Relaxed structures from a DFT study of these cases:
- Zr in place of one Ti atom 0.4 Å below the Si/Ti-terminated TiSi(210) surface; axes b < c < a
- Zr in place of one Ti atom 0.8 Å below the Si/Ti-terminated TiSi(210) surface; axes b < c < a
- Zr in place of one Ti atom 3.1 Å below the Si/Ti-terminated TiSi(210) surface; axes b < c < a
- Zr in place of one Ti atom 5.1 Å below the Si/Ti-terminated TiSi(210) surface; axes b < c < a

They can include metastable forms, forms that only their symmetry keeps from distorting, and reference structures, such as a clean host or a free molecule. Many lattices were held, and may come from another functional. Learned potentials proposed many of the starting structures, and made any amorphous part.

A slab (40 Si, 39 Ti and 1 Zr atoms), relaxed in rev-vdW-DF2 with the first 24 atoms held:
80
Lattice="10.9641 0 0 -4.5495 8.8918 0 0 0 24" pbc="T T F"
Si 2.249 3.132 5.5
Si 7.063 4.437 5.5
Si -0.026 7.578 5.5
Si 4.788 8.883 5.5
Ti 0.701 1.08 5.642
Ti 4.493 4.382 5.642
Ti -1.574 5.526 5.642
Ti 2.218 8.828 5.642
Ti 3.853 1.25 6.136
Ti 8.75 2.393 6.136
Ti 1.578 5.696 6.136
Ti 6.475 6.839 6.136
Si 6.18 2.338 6.278
Si 0.03 3.644 6.278
Si 3.905 6.785 6.278
Si -2.245 8.089 6.278
Si -0.157 1.901 7.926
Si 4.657 3.206 7.926
Si -2.432 6.347 7.926
Si 2.382 7.652 7.926
Ti 2.087 3.151 8.068
Ti 6.984 4.295 8.068
Ti -0.188 7.597 8.068
Ti 4.709 8.741 8.068
Ti 1.445 0.032 8.579
Ti 6.353 1.152 8.579
Ti -0.83 4.478 8.576
Ti 4.079 5.598 8.576
Si 3.773 1.113 8.7
Si 8.594 2.407 8.698
Si 1.497 5.56 8.697
Si 6.319 6.854 8.699
Si 8.409 0.679 10.365
Si 2.264 1.978 10.367
Si 6.136 5.125 10.363
Si -0.011 6.427 10.365
Ti -0.311 1.919 10.496
Ti 4.586 3.068 10.493
Ti -2.586 6.367 10.493
Ti 2.309 7.514 10.496
Ti 7.752 3.242 10.969
Ti 1.684 4.391 10.97
Ti 5.477 7.688 10.975
Ti -0.593 8.839 10.984
Si -0.884 4.326 11.139
Si 3.924 5.641 11.145
Si -3.16 8.77 11.147
Si 6.198 1.198 11.152
Si -0.133 0.771 12.762
Si 3.759 3.879 12.757
Si -2.41 5.218 12.751
Si 1.478 8.329 12.762
Ti 8.25 0.713 12.957
Ti 2.201 1.824 12.959
Ti 5.973 5.161 12.952
Ti -0.075 6.268 12.956
Ti -0.724 3.162 13.438
Ti 3.074 6.451 13.443
Ti 5.349 2.002 13.464
Si 7.648 3.155 13.532
Si 1.555 4.359 13.534
Ti -3.002 7.604 13.452
Si 5.369 7.601 13.544
Si -0.727 8.798 13.564
Ti -0.19 0.633 15.27
Ti 3.634 3.936 15.264
Ti -2.454 5.069 15.254
Ti 1.353 8.359 15.271
Si 1.307 2.765 15.399
Si 6.224 3.933 15.421
Si -0.941 7.133 15.426
Si 3.931 8.37 15.443
Ti 7.934 1.924 15.678
Ti 0.706 5.281 15.694
Ti 5.6 6.345 15.683
Zr 2.986 0.836 15.893
Si -0.9 3.205 16.121
Si 2.995 6.29 16.122
Si -3.21 7.573 16.127
Si 5.379 1.868 16.166

A slab (40 Si, 39 Ti and 1 Zr atoms), relaxed in rev-vdW-DF2 with the first 24 atoms held:
80
Lattice="10.9641 0 0 -4.5495 8.8918 0 0 0 24" pbc="T T F"
Si 2.249 3.132 5.5
Si 7.063 4.437 5.5
Si -0.026 7.578 5.5
Si 4.788 8.883 5.5
Ti 0.701 1.08 5.642
Ti 4.493 4.382 5.642
Ti -1.574 5.526 5.642
Ti 2.218 8.828 5.642
Ti 3.853 1.25 6.136
Ti 8.75 2.393 6.136
Ti 1.578 5.696 6.136
Ti 6.475 6.839 6.136
Si 6.18 2.338 6.278
Si 0.03 3.644 6.278
Si 3.905 6.785 6.278
Si -2.245 8.089 6.278
Si -0.157 1.901 7.926
Si 4.657 3.206 7.926
Si -2.432 6.347 7.926
Si 2.382 7.652 7.926
Ti 2.087 3.151 8.068
Ti 6.984 4.295 8.068
Ti -0.188 7.597 8.068
Ti 4.709 8.741 8.068
Ti 1.445 0.032 8.577
Ti 6.354 1.152 8.576
Ti -0.83 4.478 8.577
Ti 4.079 5.598 8.578
Si 3.772 1.114 8.697
Si 8.593 2.408 8.7
Si 1.498 5.56 8.697
Si 6.319 6.853 8.701
Si 8.41 0.678 10.364
Si 2.264 1.978 10.367
Si 6.135 5.124 10.371
Si -0.011 6.424 10.365
Ti -0.312 1.919 10.496
Ti 4.586 3.067 10.49
Ti -2.587 6.365 10.495
Ti 2.31 7.513 10.493
Ti 7.752 3.24 10.977
Ti 1.682 4.392 10.97
Ti 5.476 7.686 10.975
Ti -0.592 8.838 10.973
Si 6.199 1.196 11.145
Si -0.885 4.325 11.143
Si 3.923 5.643 11.15
Si -3.16 8.77 11.143
Si 3.75 3.876 12.748
Si -0.136 0.767 12.757
Si -2.41 5.217 12.756
Si 1.48 8.329 12.754
Ti 8.248 0.717 12.956
Ti 2.197 1.817 12.961
Ti 5.972 5.157 12.974
Ti -0.077 6.27 12.955
Ti -0.73 3.154 13.443
Ti -2.998 7.606 13.441
Ti 5.36 2.003 13.452
Si 7.65 3.159 13.549
Si 1.537 4.347 13.541
Ti 3.065 6.454 13.454
Si 5.37 7.597 13.544
Si -0.721 8.798 13.544
Ti -0.192 0.628 15.266
Ti -2.427 5.097 15.264
Ti 1.356 8.373 15.26
Zr 3.628 3.929 15.376
Si -0.926 7.188 15.435
Si 3.935 8.382 15.425
Si 1.286 2.697 15.454
Si 6.287 3.933 15.496
Ti 2.983 0.829 15.704
Ti 7.923 1.911 15.692
Ti 0.689 5.277 15.698
Ti 5.637 6.38 15.703
Si 5.325 1.809 16.14
Si -0.913 3.199 16.127
Si -3.164 7.646 16.11
Si 2.958 6.378 16.17

A slab (40 Si, 39 Ti and 1 Zr atoms), relaxed in rev-vdW-DF2 with the first 24 atoms held:
80
Lattice="10.9641 0 0 -4.5495 8.8918 0 0 0 24" pbc="T T F"
Si 2.249 3.132 5.5
Si 7.063 4.437 5.5
Si -0.026 7.578 5.5
Si 4.788 8.883 5.5
Ti 0.701 1.08 5.642
Ti 4.493 4.382 5.642
Ti -1.574 5.526 5.642
Ti 2.218 8.828 5.642
Ti 3.853 1.25 6.136
Ti 8.75 2.393 6.136
Ti 1.578 5.696 6.136
Ti 6.475 6.839 6.136
Si 6.18 2.338 6.278
Si 0.03 3.644 6.278
Si 3.905 6.785 6.278
Si -2.245 8.089 6.278
Si -0.157 1.901 7.926
Si 4.657 3.206 7.926
Si -2.432 6.347 7.926
Si 2.382 7.652 7.926
Ti 2.087 3.151 8.068
Ti 6.984 4.295 8.068
Ti -0.188 7.597 8.068
Ti 4.709 8.741 8.068
Ti 1.442 0.029 8.578
Ti 6.347 1.151 8.564
Ti -0.83 4.476 8.579
Ti 4.078 5.598 8.578
Si 3.768 1.113 8.695
Si 8.59 2.414 8.697
Si 1.496 5.558 8.698
Si 6.318 6.853 8.704
Si 8.402 0.671 10.323
Si 2.263 1.98 10.368
Si 6.137 5.123 10.373
Si -0.012 6.419 10.37
Ti -0.315 1.91 10.507
Ti 4.581 3.072 10.494
Ti -2.584 6.362 10.499
Ti 2.307 7.509 10.491
Ti 7.746 3.242 10.985
Ti 1.689 4.391 10.977
Ti 5.488 7.69 10.988
Ti -0.598 8.831 10.968
Si 6.178 1.194 11.128
Si -0.882 4.317 11.149
Si -3.146 8.764 11.145
Si 3.929 5.651 11.154
Si 1.436 8.293 12.747
Si -0.064 0.769 12.785
Si 3.766 3.891 12.765
Si -2.404 5.224 12.767
Zr 8.254 0.718 12.986
Ti 2.23 1.831 12.963
Ti 5.978 5.166 12.974
Ti -0.082 6.254 12.969
Ti 5.344 2.007 13.448
Ti -0.718 3.165 13.454
Si 1.561 4.349 13.55
Ti 3.082 6.45 13.464
Ti -2.978 7.6 13.454
Si 7.632 3.215 13.595
Si 5.412 7.58 13.584
Si -0.723 8.794 13.553
Ti -0.173 0.646 15.296
Ti 3.623 3.923 15.277
Ti -2.457 5.106 15.288
Ti 1.357 8.368 15.273
Si 1.34 2.738 15.451
Si 6.203 3.939 15.479
Si -0.93 7.185 15.459
Si 3.949 8.37 15.535
Ti 2.978 0.84 15.698
Ti 7.899 1.936 15.744
Ti 0.702 5.284 15.696
Ti 5.634 6.364 15.74
Si 5.273 1.843 16.122
Si -0.897 3.211 16.127
Si 2.999 6.282 16.134
Si -3.167 7.648 16.129

A slab (40 Si, 39 Ti and 1 Zr atoms), relaxed in rev-vdW-DF2 with the first 24 atoms held:
80
Lattice="10.9641 0 0 -4.5495 8.8918 0 0 0 24" pbc="T T F"
Si 2.249 3.132 5.5
Si 7.063 4.437 5.5
Si -0.026 7.578 5.5
Si 4.788 8.883 5.5
Ti 0.701 1.08 5.642
Ti 4.493 4.382 5.642
Ti -1.574 5.526 5.642
Ti 2.218 8.828 5.642
Ti 3.853 1.25 6.136
Ti 8.75 2.393 6.136
Ti 1.578 5.696 6.136
Ti 6.475 6.839 6.136
Si 6.18 2.338 6.278
Si 0.03 3.644 6.278
Si 3.905 6.785 6.278
Si -2.245 8.089 6.278
Si -0.157 1.901 7.926
Si 4.657 3.206 7.926
Si -2.432 6.347 7.926
Si 2.382 7.652 7.926
Ti 2.087 3.151 8.068
Ti 6.984 4.295 8.068
Ti -0.188 7.597 8.068
Ti 4.709 8.741 8.068
Ti 1.441 0.027 8.594
Ti 6.347 1.158 8.58
Ti -0.828 4.482 8.582
Ti 4.075 5.593 8.577
Si 3.768 1.113 8.7
Si 8.593 2.424 8.695
Si 1.496 5.56 8.704
Si 6.324 6.829 8.662
Si 8.366 0.736 10.356
Si 2.267 1.99 10.373
Si 6.134 5.097 10.365
Si -0.013 6.429 10.373
Ti -0.311 1.934 10.513
Ti 4.579 3.06 10.5
Ti -2.587 6.373 10.499
Ti 2.301 7.52 10.501
Ti 7.752 3.252 10.988
Ti 1.665 4.386 10.987
Zr 5.468 7.702 10.997
Ti -0.57 8.847 10.982
Si 3.887 5.597 11.147
Si 6.192 1.212 11.164
Si -0.893 4.335 11.156
Si -3.103 8.802 11.182
Si -0.111 0.807 12.809
Si 3.764 3.882 12.779
Si -2.409 5.24 12.773
Si 1.497 8.338 12.776
Ti 8.259 0.74 12.986
Ti 2.219 1.841 12.982
Ti 5.971 5.178 12.982
Ti -0.066 6.28 12.969
Ti 5.359 2.016 13.468
Ti -0.719 3.188 13.467
Ti 3.094 6.462 13.463
Ti -2.986 7.625 13.475
Si 7.652 3.179 13.564
Si 1.563 4.364 13.562
Si 5.388 7.63 13.644
Si -0.707 8.807 13.56
Ti -0.171 0.672 15.321
Ti 3.632 3.945 15.288
Ti -2.449 5.11 15.285
Ti 1.359 8.388 15.287
Si 1.349 2.758 15.471
Si 6.215 3.947 15.462
Si -0.928 7.199 15.461
Si 3.94 8.4 15.5
Ti 2.986 0.855 15.708
Ti 7.911 1.946 15.717
Ti 0.711 5.304 15.709
Ti 5.634 6.376 15.762
Si 5.284 1.863 16.136
Si -0.89 3.226 16.138
Si 3.006 6.308 16.142
Si -3.163 7.664 16.147
